Formula & Space group & Method & Remark & Optical absorption edge at 1 μm⁻¹ (direct transitions only) [eV] & Calculated absorption onset relative to the band gap [eV] & Optical absorption edge at 10 μm⁻¹ (direct transitions only) [eV] & Direct absorption coefficient at 589 nm [per μm] & Limiting efficiency of a 0.5-micrometre-thick solar cell based on the direct absorption spectrum [%] \\
\hline
Ti(H$_{2}$PO$_{4}$)(PO$_{4}$) & P2$_{1}$/c, monoclinic & r2SCAN+rVV10 shifted to the HSE06 gap & - & 4.73 & 0.11 & 4.88 & 0.00 & 0.0 \\
LiBaVF$_{6}$ & C2, monoclinic & r2SCAN+U shifted to the HSE06 gap & - & 3.78 & 0.04 & 7.65 & 0.00 & 0.1 \\
C$_{10}$H$_{11}$CrNO$_{2}$ & P2$_{1}$/m, monoclinic & r2SCAN+rVV10 shifted to the HSE06 gap & - & 4.23 & 0.09 & 4.82 & 0.00 & 0.0 \\
thallium gadolinium bromide (Tl3GdBr6) & #5 & r2SCAN+rVV10 shifted to the HSE06 gap & - & 4.80 & 0.90 & 5.01 & 0.00 & 0.0 \\
RbBCl$_{3}$ & Pnnm, orthorhombic & r2SCAN+rVV10 shifted to the HSE06 gap & - & 6.35 & 0.14 & 6.53 & 0.00 & 0.0 \\
NiNpCl$_{6}$ & P$\bar{3}$1m, trigonal & r2SCAN+U+rVV10 shifted to the HSE06 gap & - & 3.72 & 0.33 & 4.45 & 0.00 & 0.4 \\
K$_{3}$Ho(PO$_{4}$)$_{2}$ & P2$_{1}$/m, monoclinic & r2SCAN shifted to the HSE06 gap & 4f levels left out & 7.56 & 0.52 & 7.95 & 0.00 & 0.0 \\
MgHg(SeO$_{4}$)$_{2}$ & C2/m, monoclinic & r2SCAN shifted to the HSE06 gap & - & 4.74 & 0.98 & 5.41 & 0.00 & 0.0 \\